Relaxed structures from a DFT study of an O vacancy near the interface of Hf0.5Zr0.5O2/SiO2 on Si(001)

They can include metastable forms and reference structures, such as a clean host or a free molecule. Learned potentials proposed many of the starting structures, and made any amorphous part.

A periodic cell (H4Hf17O129Si122Zr16, charge -2), relaxed in HSE06:
288
Lattice="10.8885 0 0 0 10.8885 0 1.0861 -0.355 38.0228" pbc="T T T"
O 2.899 2.716 0.189
O 8.363 8.101 0.238
Si 4.069 3.848 0.313
Si 9.503 9.257 0.282
Si 2.046 7.049 0.383
Si 1.637 1.722 0.461
Si 7.24 6.968 0.533
Si 4.151 9.382 0.46
Si 7.545 1.796 0.607
Si 9.221 3.569 0.66
Si 0.293 8.15 1.564
Si 8.535 0.015 1.736
Si 2.878 0.05 1.654
Si 5.718 2.791 1.689
Si 3.071 5.466 1.737
Si 8.353 5.386 1.835
Si 5.684 8.196 1.785
Si 0.152 2.761 1.895
Si 4.325 1.383 3.011
Si 9.84 6.799 3.025
Si 1.579 9.53 3.029
Si 1.615 4.162 3.102
Si 7.093 9.575 3.082
Si 9.833 1.288 3.225
Si 6.972 4.109 3.196
Si 4.39 6.801 3.157
Si 5.693 0.038 4.409
Si 2.988 2.748 4.404
Si 2.97 8.197 4.406
Si 8.469 8.173 4.397
Si 8.405 2.712 4.456
Si 0.274 5.5 4.466
Si 0.318 10.84 4.52
Si 5.698 5.478 4.565
Si 1.671 1.379 5.813
Si 7.046 1.374 5.807
Si 4.314 4.088 5.833
Si 9.793 4.096 5.793
Si 7.122 6.845 5.831
Si 1.634 6.856 5.805
Si 9.804 9.503 5.826
Si 4.349 9.551 5.782
Si 8.436 0.015 7.126
Si 0.281 2.741 7.143
Si 3.025 0.03 7.175
Si 5.709 2.743 7.158
Si 2.979 5.489 7.15
Si 8.464 5.459 7.179
Si 0.284 8.171 7.184
Si 5.732 8.209 7.151
Si 4.387 1.394 8.541
Si 9.79 1.377 8.494
Si 1.629 4.133 8.5
Si 7.077 4.092 8.52
Si 4.368 6.828 8.506
Si 1.655 9.54 8.521
Si 7.106 9.565 8.514
Si 9.823 6.817 8.551
Si 11.14 -0.003 9.833
Si 3.027 2.811 9.834
Si 5.782 0.048 9.872
Si 8.434 2.727 9.873
Si 0.288 5.457 9.899
Si 5.731 5.471 9.864
Si 3.04 8.197 9.878
Si 8.456 8.199 9.874
Si 1.636 1.41 11.074
Si 9.768 4.108 11.226
Si 1.668 6.831 11.234
Si 7.086 6.84 11.219
Si 4.462 9.555 11.209
Si 7.115 1.374 11.304
Si 4.392 4.134 11.266
Si 9.799 9.549 11.271
Si 3.065 0.122 12.371
Si 11.148 2.677 12.457
Si 5.763 2.776 12.641
Si 3.058 5.537 12.62
Si 8.427 5.504 12.592
Si 5.814 8.211 12.637
Si 11.193 8.182 12.592
Si 8.434 -0.032 12.701
Si 1.631 4.054 13.739
Si 1.775 9.635 13.707
Si 4.379 1.348 13.897
Si 9.857 1.345 13.949
Si 7.08 4.173 14.028
Si 9.827 6.829 13.983
Si 4.378 6.958 14.032
Si 7.165 9.471 14.19
Si 0.655 0.189 15.132
Si 2.729 2.516 15.079
Si 11.012 5.164 15.095
Si 3.458 8.863 15.136
Si 8.753 2.986 15.196
Si 5.256 10.458 15.17
Si 5.934 5.817 15.352
O 1.662 1.388 15.581
Si 8.387 7.829 15.603
O 9.896 4.075 15.663
O 7.158 6.784 15.843
H 0.892 5.779 16.194
O 3.167 3.268 16.447
O 8.097 2.268 16.508
O 11.321 10.22 16.513
H 5.468 -0.014 16.585
O 2.788 8.859 16.649
O 5.115 5.473 16.719
O 9.067 8.02 17.104
Si 1.467 9.366 17.451
O 0.694 8.033 17.895
Si 7.85 2.794 18.026
Si 2.653 3.36 17.982
O 6.603 3.819 17.976
O 1.141 3.964 18.05
O 10.143 5.825 18.077
Si 5.337 4.796 18.17
Si 10.121 7.432 18.241
O 9.289 3.392 18.481
O 2.621 1.888 18.618
O 3.894 4.197 18.655
Si 10.58 4.387 18.717
O 1.931 10.249 18.718
O 7.269 1.617 18.944
O 5.83 5.846 19.301
Si 1.964 0.756 19.553
O 9.876 7.824 19.804
O 11.329 1.179 19.926
O 6.432 10.172 19.887
Si 7.317 0.621 20.215
O 10.797 4.483 20.277
O 8.914 0.337 20.357
Si 6.375 5.643 20.821
O 2.828 0.623 20.89
Si 10.177 1.048 21.039
O 7.805 4.956 21.025
Hf 5.64 9.117 21.331
O 6.482 7.186 21.398
Si 10.245 7.284 21.358
O 6.774 1.211 21.606
O 5.236 4.753 21.576
O 2.835 5.862 21.638
O 3.782 8.301 21.628
O 1.045 7.848 21.806
O 9.906 2.428 21.887
Zr 9.634 4.65 21.894
O 2.991 3.253 22.227
Si 3.772 4.656 22.212
Si 2.591 7.362 22.196
O 10.609 0.148 22.323
O 9.568 8.388 22.413
O 4.754 10.505 22.634
O 7.063 9.45 22.683
Hf 3.1 1.082 22.78
O 11.293 4.907 23.173
Zr 7.554 7.485 23.299
O 2.199 10.02 23.305
Zr 11.188 9.345 23.394
Hf 6.49 0.606 23.519
O 1.421 1.914 23.511
O 4.87 1.936 23.709
O 3.753 4.902 23.848
O 2.792 7.477 23.846
Hf 10.266 1.704 23.877
O 8.229 1.707 23.957
O 6.804 5.342 23.984
O 5.508 7.668 24.028
O 9.084 4.199 24.075
Hf 1.808 3.871 24.173
Zr 4.053 9.235 24.163
O 10.533 -0.135 24.817
Zr 10.184 5.878 24.812
O 11.206 7.791 24.751
Zr 7.432 3.512 24.958
Hf 5.164 5.919 25.027
O 8.544 7.458 24.978
O 5.902 10.096 25.021
O 3.455 0.329 25.112
O 11.031 3.017 25.303
O 1.214 5.443 25.535
O 6.533 1.565 25.615
Zr 4.501 2.142 25.743
O 2.685 3.009 25.869
O 5.525 3.99 25.853
Hf 1.956 7.283 25.986
O 3.48 8.747 26.062
O 3.659 6.077 26.46
O 6.565 6.328 26.543
O 8.522 9.756 26.602
O 9.628 5.981 26.744
Zr 6.682 -0.247 26.792
O 7.871 3.697 26.928
O 1.101 9.128 26.932
Hf 10.407 10.483 26.864
O 1.374 0.796 27.007
Hf 8.19 7.585 26.97
Zr 2.903 10.46 26.971
O 9.866 1.507 27.12
Hf 0.871 2.738 27.167
O 4.64 0.789 27.392
O 6.443 8.8 27.697
Zr 6.449 4.876 27.96
O 1.778 6.87 28.07
O 9.845 7.903 28.203
O 7.196 1.107 28.273
O 2.207 3.757 28.347
O 10.32 3.908 28.284
Hf 8.782 2.511 28.435
O 4.877 3.583 28.448
Zr 3.262 5.51 28.449
O 7.936 6.107 28.721
Hf 9.882 5.842 28.862
O 5.085 6.381 28.929
O 2.691 9.661 28.948
Zr 11.625 8.511 29.044
O 10.525 10.341 28.955
Zr 5.541 1.832 29.274
O 0.861 1.886 29.506
O 7.233 3.454 29.501
Hf 5.681 8.303 29.489
O 5.305 10.445 29.756
O 3.659 1.483 29.97
O 11.035 6.927 30.223
O 9.182 1.867 30.343
Hf 2.327 2.993 30.252
O 2.832 5.107 30.393
O 7.295 8.212 30.489
Hf 3.496 10.339 30.6
Zr 10.825 0.505 30.663
O 9.519 4.631 30.875
O 4.335 8.465 31.007
O 11.761 9.362 30.966
O 5.813 2.47 31.345
Zr 7.88 3.233 31.479
O 1.929 0.827 31.727
O 1.052 3.693 31.75
Si 7.681 8.432 32.033
O 3.505 3.406 32.118
Si 10.569 4.485 32.079
O 7.066 4.938 32.204
Hf 11.139 7.859 32.214
O 9.148 7.885 32.275
O 9.858 0.135 32.403
O 2.375 7.222 32.365
O 7.446 9.979 32.42
Zr 2.5 5.197 32.515
Si 4.801 2.605 32.612
O 11.209 5.816 32.716
O 7.791 1.732 32.76
O 3.211 9.848 32.824
O 6.504 7.616 32.892
Si 8.388 0.268 33.041
O 4.218 1.152 33.04
Si 2.726 0.477 33.109
O 4.738 5.973 33.059
Hf 4.046 7.964 33.052
O 9.808 3.579 33.219
Si 6.382 5.961 33.213
O 5.406 3.322 33.952
O 11.177 8.7 34.025
O 1.918 0.782 34.443
O 2.441 5.23 34.491
O 7.192 5.851 34.63
O 8.241 0.077 34.665
Si 10.006 3.438 34.865
O 3.411 7.643 34.921
O 11.525 2.885 35.239
O 8.818 2.501 35.391
O 9.631 4.904 35.424
O 9.267 7.459 35.365
O 3.489 2.542 35.47
Si 5.112 2.805 35.482
Si 2.452 6.47 35.527
Si 10.764 8.131 35.461
O 6.211 1.593 35.635
Si 1.968 1.945 35.578
Si 8.488 6.06 35.597
Si 7.819 1.254 35.683
O 11.832 6.978 35.835
O 5.45 3.807 36.728
O 10.828 9.213 36.705
O 1.904 1.249 37.043
O 2.897 5.918 36.995
O 7.878 6.011 37.103
O 8.159 0.802 37.188
H 5.887 9.601 37.275
H 10.785 3.644 37.354
O 4.161 7.894 37.997

A periodic cell (H8Hf34O259Si244Zr32, charge +2), relaxed in HSE06:
577
Lattice="10.8885 10.8885 0 -10.8885 10.8885 0 1.0861 -0.355 38.0228" pbc="T T T"
O -2.558 8.112 0.2
O -8.037 13.611 0.177
O 2.85 13.607 0.151
O -2.571 18.978 0.214
Si -1.427 9.276 0.28
Si -6.855 14.729 0.324
Si 4.028 14.728 0.309
Si -1.43 20.133 0.293
Si 2.013 7.072 0.419
Si -6.791 9.38 0.443
Si 1.595 12.609 0.44
Si 2.005 17.932 0.403
Si 1.599 1.725 0.482
Si -3.691 6.991 0.513
Si 4.118 9.396 0.453
Si -3.693 17.847 0.527
Si -3.385 12.666 0.581
Si 7.5 12.676 0.635
Si -1.715 14.452 0.626
Si -1.715 3.565 0.66
Si 0.244 8.163 1.569
Si 2.836 10.946 1.644
Si 0.246 19.028 1.574
Si 3.032 5.463 1.742
Si -8.055 10.932 1.653
Si -2.406 10.904 1.738
Si 8.491 10.893 1.746
Si -5.211 13.656 1.678
Si 5.667 13.674 1.695
Si 3.031 16.343 1.739
Si -2.582 5.397 1.812
Si -5.254 8.203 1.77
Si 5.641 8.194 1.773
Si -2.575 16.263 1.819
Si 0.104 2.769 1.899
Si 0.101 13.652 1.866
Si -1.102 6.803 3.01
Si -9.36 9.53 3.024
Si 1.534 9.543 3.018
Si -6.612 12.263 3.003
Si 4.27 12.27 3.007
Si -1.101 17.674 3.016
Si 1.566 4.168 3.097
Si -6.542 6.801 3.143
Si 4.348 6.802 3.148
Si -3.853 9.576 3.071
Si 7.039 9.567 3.074
Si 1.56 15.045 3.085
Si -1.1 1.288 3.22
Si -3.962 4.121 3.176
Si -1.1 12.184 3.207
Si -3.959 14.988 3.175
Si -2.537 2.716 4.449
Si -7.97 8.192 4.403
Si -2.477 8.173 4.389
Si 2.918 8.197 4.399
Si -5.251 10.922 4.408
Si 5.636 10.92 4.402
Si -7.951 13.633 4.397
Si 2.929 13.634 4.398
Si -2.476 19.05 4.389
Si 0.217 5.504 4.457
Si -10.624 10.837 4.519
Si 0.264 10.845 4.511
Si -2.532 13.598 4.454
Si 0.219 16.378 4.459
Si -5.239 5.476 4.556
Si -5.236 16.355 4.55
Si -1.15 4.1 5.781
Si 4.262 4.087 5.819
Si -3.824 6.844 5.82
Si 1.575 6.858 5.793
Si -6.597 9.548 5.776
Si -1.142 9.507 5.808
Si 4.291 9.548 5.774
Si -9.273 12.266 5.803
Si -3.898 12.259 5.799
Si 1.611 12.266 5.805
Si 6.986 12.261 5.79
Si -1.15 14.984 5.788
Si 4.257 14.977 5.816
Si -3.823 17.724 5.819
Si 1.574 17.738 5.794
Si -1.146 20.386 5.81
Si 0.222 2.74 7.138
Si 2.922 5.487 7.142
Si 5.67 8.198 7.145
Si -2.511 10.898 7.126
Si 8.372 10.896 7.117
Si 0.221 13.626 7.147
Si 5.642 13.624 7.149
Si 2.922 16.372 7.146
Si -2.485 5.458 7.175
Si -5.217 8.202 7.15
Si 0.219 8.173 7.178
Si -7.925 10.916 7.174
Si 2.96 10.912 7.172
Si -5.24 13.628 7.158
Si -2.485 16.345 7.179
Si 0.218 19.055 7.179
Si -1.162 1.372 8.476
Si -3.883 4.09 8.498
Si 1.572 4.131 8.489
Si -6.586 6.825 8.501
Si -1.129 6.819 8.542
Si 4.307 6.821 8.502
Si -9.308 9.543 8.509
Si 1.583 9.542 8.515
Si -3.844 9.557 8.507
Si 7.035 9.561 8.502
Si -6.563 12.278 8.538
Si -1.163 12.266 8.492
Si 4.322 12.271 8.534
Si -3.878 14.983 8.514
Si 1.576 15.012 8.495
Si -1.132 17.705 8.547
Si 2.962 2.807 9.838
Si 0.18 10.886 9.842
Si 11.071 10.889 9.835
Si 8.354 13.602 9.85
Si 2.964 13.679 9.843
Si -5.23 5.457 9.86
Si 0.229 5.457 9.888
Si 5.661 5.462 9.876
Si -7.924 8.203 9.87
Si -2.504 8.19 9.883
Si 2.969 8.195 9.871
Si 8.379 8.201 9.874
Si -5.17 10.925 9.872
Si 5.705 10.918 9.88
Si -2.525 13.618 9.875
Si 0.236 16.344 9.887
Si 1.57 1.41 11.075
Si 1.572 12.284 11.087
Si -1.195 4.096 11.175
Si -3.884 6.824 11.21
Si 1.606 6.833 11.226
Si 7.008 6.845 11.217
Si 4.374 9.541 11.219
Si -6.508 9.555 11.2
Si -1.17 14.997 11.203
Si 1.6 17.726 11.224
Si 4.324 4.12 11.28
Si -1.171 9.556 11.273
Si 9.714 9.561 11.263
Si -3.849 12.262 11.297
Si 7.038 12.256 11.291
Si 4.331 15 11.266
Si 0.167 2.681 12.429
Si -7.877 11.029 12.385
Si 2.983 10.99 12.41
Si 0.192 13.563 12.454
Si -2.536 5.463 12.555
Si 2.98 5.529 12.623
Si -5.183 8.185 12.622
Si 0.236 8.188 12.575
Si -2.499 16.409 12.559
Si 2.989 16.413 12.596
Si 0.232 19.091 12.571
Si 5.71 8.187 12.656
Si -2.544 10.87 12.708
Si 8.344 10.867 12.706
Si -5.204 13.633 12.664
Si 5.693 13.633 12.657
Si 1.514 4.071 13.706
Si -9.183 9.643 13.677
Si 1.689 9.61 13.748
Si 1.553 14.964 13.717
Si -1.153 6.821 13.9
Si -1.089 12.228 13.949
Si 4.294 12.228 13.931
Si 9.785 12.243 13.933
Si -3.847 4.127 14.021
Si -6.589 6.902 14.033
Si -6.606 12.244 13.97
Si -3.823 15.047 13.956
Si -1.138 17.763 13.964
Si 4.294 6.909 14.075
Si -3.884 9.496 14.142
Si 7.03 9.497 14.173
Si 0.584 0.205 15.095
Si 2.589 2.565 15.087
Si 0.03 5.202 15.078
Si -7.604 8.741 15.133
Si 2.644 13.44 15.073
Si 0.069 16.113 15.069
Si -2.162 2.983 15.234
Si 3.327 8.785 15.197
Si -5.804 10.396 15.228
Si 5.119 10.428 15.226
Si 0.597 11.096 15.161
Si -2.144 13.918 15.163
Si 5.939 5.749 15.299
Si -4.986 5.759 15.327
Si -2.635 7.858 15.417
Si 8.259 7.887 15.537
O 1.563 1.407 15.624
O 1.586 12.315 15.597
O -1.058 4.113 15.698
O -1.03 15.02 15.669
O -3.801 6.783 15.797
O 7.091 6.784 15.815
H 0.771 5.834 16.195
H 0.829 16.728 16.178
O 2.922 3.482 16.394
O 3.052 14.226 16.44
O 0.286 21.07 16.43
O -2.775 13.228 16.509
O 2.418 19.384 16.535
O 0.397 10.3 16.59
H -5.525 10.785 16.641
H 5.378 10.843 16.636
O 8.17 13.147 16.596
O 5.303 5.193 16.69
O 2.565 8.666 16.683
O 5.222 16.19 16.736
O -1.883 8.143 16.864
O -2.013 19.047 17.064
Si 1.305 20.218 17.375
Si 1.383 9.399 17.518
Si 2.567 3.504 17.967
Si -2.945 13.653 18.043
Si 2.576 14.337 17.972
Si 7.924 13.64 18.114
O 6.479 14.368 18.137
O 1.092 15.017 18.097
O -0.842 16.932 18.111
O 1.08 4.14 18.239
O -0.878 6.071 18.24
Si -1.064 7.673 18.179
O 0.414 8.322 18.233
O -4.422 14.291 18.235
Si -5.524 15.488 18.167
Si 5.343 15.518 18.184
O -8.763 10.31 18.346
Si -1.078 18.521 18.291
O 0.363 19.242 18.254
O -1.635 3.59 18.536
O -8.18 12.88 18.478
O -1.624 14.486 18.483
O 3.84 4.286 18.631
O 2.501 12.875 18.636
O 2.097 10.276 18.691
O 3.844 15.087 18.667
Si -0.356 15.498 18.674
Si -0.39 4.617 18.795
O -2.979 12.323 18.962
O 7.725 12.401 19.125
O -4.988 5.63 19.332
O 5.966 5.63 19.275
Si -8.718 11.609 19.276
O -1.888 8.243 19.501
Si 2.001 11.655 19.522
O 0.651 1.137 19.709
O -4.363 10.161 19.799
O 0.397 11.896 19.832
O -1.729 18.795 19.795
O 6.775 10.089 20.037
O -6.906 8.114 20.12
Si -3.454 11.416 20.169
Si 7.766 11.355 20.332
O -0.149 15.643 20.27
O -0.259 4.729 20.4
O 9.334 10.923 20.5
O -1.859 10.735 20.6
O -7.829 11.293 20.579
Si -4.513 16.127 20.792
Si -4.54 5.325 20.852
Si -1.899 9.004 20.91
O 2.801 11.605 20.922
Si -0.266 0.879 20.981
O -3.149 4.544 21.038
Hf -5.286 8.831 21.003
Si -0.571 11.806 21.078
O -3.068 15.477 21.076
Hf 5.995 8.788 21.282
O 3.057 16.78 21.362
Si 3.147 18.406 21.379
Si -1.681 18.948 21.41
O 6.368 6.698 21.514
O -4.508 6.824 21.508
O -3.807 12.162 21.525
O -5.585 15.121 21.462
O 3.031 2.998 21.631
O 5.236 15.322 21.641
O 3.177 5.72 21.664
O -0.748 2.215 21.797
O -3.224 8.835 21.836
O 7.388 11.978 21.789
O -0.979 13.205 21.777
Zr -1.212 15.325 21.817
O 1.736 19.025 21.764
Zr -1.369 4.24 21.883
O -0.721 8.674 21.882
O 4.147 8.197 21.955
Si 3.82 4.288 22.075
O 7.783 8.57 22.134
O -0.659 19.91 22.109
O 0.685 0.32 22.206
O 1.541 7.685 22.186
Si 3.773 15.615 22.216
O -1.57 17.478 22.161
Si 3.003 7.137 22.394
O -5.563 10.297 22.405
O 0.018 11.07 22.373
Hf -7.882 11.999 22.413
O 2.915 14.255 22.403
O -6.697 8.007 22.558
O 5.371 10.256 22.566
O -1.72 6.082 22.788
Hf 3.11 11.956 22.833
Zr 0.698 9.213 23.165
O 0.319 15.616 23.201
Zr 0.947 20.159 23.182
O 0.236 4.538 23.342
Zr -3.349 7.195 23.305
O 2.575 9.987 23.266
Hf -4.363 11.762 23.41
Zr -3.361 17.509 23.396
O -8.126 10.219 23.498
Hf 6.531 11.665 23.519
O -6.215 12.604 23.6
O 1.49 12.733 23.612
O 4.917 12.792 23.563
O 1.732 2.11 23.667
O 3.716 4.418 23.768
O -4.49 15.86 23.836
O 3.721 16.085 23.818
Hf -0.228 1.742 23.883
O -2.031 2.909 23.886
O -3.956 5.35 24.038
Hf -0.512 12.418 24.004
O -2.514 12.918 23.964
O -2.096 15.766 23.993
O 3.3 7.101 24.066
O 5.818 7.555 24.131
Zr 4.415 9.151 24.136
Zr -6.288 9.301 24.128
Hf 1.854 14.735 24.218
Zr -0.501 6.189 24.439
O -5.049 7.632 24.431
Hf 1.8 3.969 24.554
O -4.241 10.139 24.607
O 0.715 18.663 24.621
O 0.608 7.909 24.72
Zr -0.504 16.929 24.712
O -2.094 7.678 24.821
O -0.389 10.625 24.831
O 10.72 10.834 24.754
O -2.178 18.321 24.841
O 6.168 10.116 24.927
Hf 4.962 5.838 24.999
O 3.683 11.224 25.056
Zr -3.435 14.497 25.051
Zr -3.122 3.888 25.244
Hf 5.195 16.734 25.162
O 0.137 13.855 25.331
O 6.915 12.483 25.392
O -4.386 12.564 25.448
O 0.24 2.902 25.509
O 1.323 16.296 25.5
O 1.161 5.588 25.583
O -6.469 10.86 25.553
O -7.485 8.553 25.695
Zr 4.648 13.043 25.708
Zr -6.42 13.052 25.722
O 5.648 14.807 25.672
O -1.736 5.41 25.799
O 2.845 13.855 25.807
O -5.384 14.838 25.947
O 3.627 8.772 26.02
O 2.716 3.038 26.12
Hf 2.113 7.32 26.123
Hf 2.03 18.062 26.209
O 6.681 6.213 26.339
O 3.667 5.928 26.506
O 8.751 9.723 26.52
Zr -4.383 10.71 26.636
O -1.052 16.889 26.63
O 3.741 16.904 26.563
O -4.23 6.24 26.695
Zr 6.98 10.648 26.727
Hf -2.444 7.287 26.787
Hf 10.664 10.446 26.799
Hf 8.322 7.547 26.853
O 1.197 9.117 26.944
O -2.505 9.433 26.897
Hf -0.56 10.311 26.854
Zr 3.006 10.504 26.913
O 1.413 11.621 26.909
O -9.186 11.524 26.974
O -2.957 14.589 26.951
O 1.291 19.901 27.041
Zr -7.682 10.16 27.084
O -1.018 12.229 27.124
O -3.121 3.647 27.235
Hf 0.882 13.531 27.243
O -0.859 1.399 27.282
O 4.779 11.77 27.33
Hf 1.019 2.552 27.396
O -6.232 12.056 27.523
O 6.613 8.844 27.615
O -5.511 9.327 27.58
O -0.63 7.287 27.728
Zr -4.39 15.813 27.956
O -3.692 11.952 28.131
O 2.116 6.978 28.164
O -0.548 14.713 28.242
O 1.848 17.632 28.201
O -0.942 18.738 28.153
O -0.529 3.908 28.291
O 7.292 11.956 28.276
Zr -4.316 4.961 28.352
Hf -2.111 13.296 28.424
O 2.263 14.542 28.354
O 2.169 3.817 28.507
Hf 8.862 13.34 28.527
O 4.954 14.578 28.542
O 4.892 3.823 28.611
Zr 3.447 5.451 28.634
Zr 3.39 16.258 28.58
O -2.843 17.004 28.594
O -2.679 6.119 28.733
Hf -0.916 16.684 28.827
O 5.238 6.496 28.863
O 2.82 9.698 28.876
O -0.379 10.102 28.927
O 10.66 10.287 28.933
O -5.727 6.452 29.035
Zr 0.969 8.486 29.016
Hf -0.809 5.711 29.123
O -8.019 9.598 29.069
Zr 0.78 19.351 29.125
Zr -5.329 12.743 29.287
Zr 5.61 12.675 29.313
Hf 5.768 8.415 29.443
O 0.884 12.664 29.417
O 0.908 1.842 29.499
Hf -5.35 8.501 29.461
O -3.631 14.273 29.471
O 7.314 14.293 29.649
O 5.374 10.518 29.746
O -5.516 10.654 29.947
O 3.705 12.366 29.923
O -7.226 12.46 30.029
O 0.318 6.96 30.213
O -3.59 8.384 30.209
O 0.129 17.766 30.239
O -1.675 12.647 30.282
Hf 2.312 13.783 30.298
Hf 2.315 3.01 30.38
O 9.258 12.73 30.423
O 2.843 15.903 30.427
O 2.904 5.12 30.503
O 7.346 8.234 30.472
Hf 3.515 10.347 30.607
Zr -0.063 11.305 30.614
Hf -7.33 10.474 30.73
Zr 10.851 11.318 30.704
O -1.354 15.477 30.818
O -1.295 4.668 30.944
O 1.091 9.385 30.908
O 4.409 8.515 30.971
O 0.834 20.206 31.018
O -6.475 8.572 31.083
O 5.838 13.305 31.373
O -5.072 13.398 31.373
Zr -3.012 14.112 31.49
Zr 7.928 14.059 31.618
O 1.957 11.76 31.677
O 1.028 14.525 31.748
O 1.887 0.852 31.754
Si -3.119 8.462 31.77
O 1.056 3.732 31.857
O -1.61 7.976 31.906
Si 7.674 8.384 32.045
O 3.504 14.251 32.132
Si -0.339 15.336 32.059
O 3.487 3.387 32.202
Si -0.297 4.537 32.205
O -3.817 4.883 32.178
Hf 0.353 7.926 32.23
O -3.833 15.809 32.184
O -3.361 9.968 32.289
O 2.366 18.056 32.333
O -1.767 18.684 32.3
Hf 0.215 18.702 32.273
O 2.43 7.235 32.368
O 9.848 10.929 32.406
O -0.963 10.994 32.369
O 7.438 9.914 32.48
Zr 2.562 5.215 32.63
O -4.18 7.562 32.645
Si -6.087 13.469 32.637
Si 4.811 13.458 32.631
Zr 2.469 16.025 32.564
O -3.05 12.579 32.693
O 0.319 16.65 32.716
O 0.324 5.895 32.781
O -7.774 9.84 32.847
O 3.174 9.837 32.787
O 7.801 12.535 32.817
O 6.461 7.57 32.85
Si -2.458 11.116 32.995
O -6.696 11.983 32.963
O 4.227 11.991 33.01
O 4.711 5.941 33.062
Si -4.43 6.004 33.141
Hf -6.919 7.947 33.09
Hf 4.098 7.986 33.06
Si 8.399 11.071 33.103
Si 2.717 11.365 33.092
O 4.81 16.945 33.068
Si 6.357 5.919 33.212
Si -8.216 11.364 33.157
O -1.139 14.454 33.179
O -1.125 3.61 33.267
O 0.247 8.765 34.003
O -5.473 14.163 33.971
O 5.411 14.184 33.953
O 0.264 19.556 34.045
O 1.887 11.671 34.402
O 1.865 0.793 34.47
O 2.454 16.111 34.502
O 2.443 5.25 34.563
O -3.655 5.898 34.566
O -2.66 10.927 34.607
O -3.732 16.719 34.62
O 8.266 10.919 34.721
Si -0.922 14.302 34.843
Si -0.911 3.441 34.937
O 3.46 7.653 34.908
O 3.334 18.534 34.934
O 0.622 2.905 35.246
O 0.612 13.77 35.181
O -1.61 7.477 35.32
O -2.102 13.346 35.337
O 3.478 2.51 35.45
O 3.47 13.411 35.424
O 8.79 13.372 35.406
O -1.303 15.767 35.389
O -1.664 18.326 35.351
O -1.273 4.916 35.462
Si -0.14 8.187 35.459
Si -5.782 13.65 35.508
Si 5.098 13.668 35.489
Si -0.17 18.99 35.488
Si 1.943 1.956 35.611
Si -2.404 6.095 35.591
Si 2.469 6.523 35.567
O -4.696 12.422 35.62
O 6.193 12.447 35.619
Si 1.942 12.828 35.554
Si -2.437 16.925 35.599
Si 2.408 17.343 35.564
Si -3.085 12.09 35.656
Si 7.799 12.114 35.713
O 0.967 7.067 35.798
O 0.882 17.81 35.822
O -0.096 9.257 36.7
O -5.445 14.662 36.733
O 5.433 14.677 36.72
O -0.083 20.078 36.71
O 2.868 5.949 37.023
O 1.869 12.134 37.009
O 2.853 16.789 37.014
O 1.866 1.253 37.057
O -3.061 6.062 37.068
O -3.048 16.875 37.094
O -2.73 11.648 37.154
O 8.121 11.676 37.215
H -0.155 3.616 37.345
H -5.066 9.599 37.25
H 5.849 9.607 37.26
H -0.157 14.523 37.315
O -6.783 7.889 37.984
O 4.116 7.914 38
